DFT results

[r²SCAN with HSE06's shift] non-crystalline germanium-tellurium-selenium (17 at.% Ge, 64 at.% Te and 19 at.% Se) (remark: a learned potential made the glass): refractive index at 1550 nm = 4.065
[r²SCAN with HSE06's shift] non-crystalline germanium-antimony-tellurium-selenium (43 at.% Ge, 20 at.% Sb, 19 at.% Te and 18 at.% Se) (remark: a learned potential made the glass): refractive index at 1550 nm = 4.736